Q: What does revTPSS give for TiSe2 (titanium diselenide) (space group I4_1/amd, tetragonal)?
A: The ΔE_f is -0.99 eV/atom.

Task: estimate the RPBE result for InAl2P2Sb (space group I-4m2, tetragonal).
Answer: ΔE_f -0.32 eV/atom

Task: estimate the PET-OMAD-S (machine-learned potential) result for Ag2AlGaTe4 (space group I-4, tetragonal).
Answer: ΔE_f -0.25 eV/atom

Q: What does GGA-PBE give for NbMo5Pt2 (space group P-4m2, tetragonal) (remark: doubtful: it includes the strain energy of another functional's geometry)?
A: The ΔE_f is -0.16 eV/atom.

Task: estimate the PW91 result for LiAlGe (space group P4/nmm, tetragonal).
Answer: ΔE_f -0.26 eV/atom

Q: What does PBEsol+D3(BJ) give for SrLi (space group Pm-3m, cubic)?
A: The ΔE_f is 0.03 eV/atom.

Task: estimate the r2SCAN meta-GGA result for HfWN2 (space group P-6m2).
Answer: ΔE_f -1.01 eV/atom

Q: What does GGA-PBEsol give for AgHF2 (space group R-3m)?
A: The ΔE_f is -1.27 eV/atom.

Task: estimate the PET-OMat-S (machine-learned potential) result for ordered Si0.5Sn0.5 (space group P-6m2, hexagonal).
Answer: ΔE_f 0.13 eV/atom

Task: estimate the PET-MAD-S 1.6 (machine-learned potential) result for Cd2HgS2Se (space group I-4m2, tetragonal).
Answer: ΔE_f -0.60 eV/atom

Task: estimate the r2SCAN meta-GGA result for ZrWTi2Ge4 (space group I-4m2).
Answer: ΔE_f -0.25 eV/atom

Q: What does GGA-PBE give for GaAlSb2 (space group R-3m) (remark: doubtful: it includes the strain energy of another functional's geometry)?
A: The ΔE_f is 0.04 eV/atom.

Experimentally, PbS (Fm-3m) has a formation enthalpy of -24 kcal/mol (galena, 298 K).
Q: What does PET-OMAD-S (machine-learned potential) give for galena (lead sulphide) (input structure: Pmmn, No. 59)?
A: The ΔE_f is -0.55 eV/atom.

Q: What does GGA-PBEsol give for RuMg (space group P-6m2, hexagonal)?
A: The ΔE_f is 0.23 eV/atom.

Q: What does GGA-PBEsol give for Ba2AsCl (space group R-3m, rhombohedral)?
A: The ΔE_f is -1.73 eV/atom.

Q: What does DFT-LDA give for ordered GaP0.75As0.25 (space group P-4m2, tetragonal) (remark: doubtful: it includes the strain energy of another functional's geometry)?
A: The ΔE_f is -0.38 eV/atom.

Task: estimate the r2SCAN+D3(BJ)-ATM result for In2Sn (space group Fm-3m, cubic).
Answer: ΔE_f 0.06 eV/atom

Q: What does r2SCAN meta-GGA give for NaAu2Sb (space group Fm-3m, cubic) (remark: doubtful: it includes the strain energy of another functional's geometry)?
A: The ΔE_f is -0.19 eV/atom.

Task: estimate the rSCAN result for TiWRuNi (space group F-43m, cubic).
Answer: ΔE_f -0.08 eV/atom

Q: What does PET-OMat-S (machine-learned potential) give for GaAl2AsN4 (space group I-42m, tetragonal)?
A: The ΔE_f is -0.48 eV/atom.

Task: estimate the r2SCAN meta-GGA result for Ru2Ge3 (space group I4/mmm, tetragonal).
Answer: ΔE_f 0.00 eV/atom

Task: estimate the GGA-PBE result for Au2CuIn (space group P-6m2) (remark: doubtful: it includes the strain energy of another functional's geometry).
Answer: ΔE_f 0.04 eV/atom

As measured, SrCl2 (Fm-3m) has a formation enthalpy of -198.1 kcal/mol (single crystal, 298 K).
Q: What does DFT-LDA give for cubic strontium chloride?
A: The ΔE_f is -2.73 eV/atom.

Q: What does r2SCAN meta-GGA give for RhCu (space group Pmmn, orthorhombic)?
A: The ΔE_f is 0.06 eV/atom.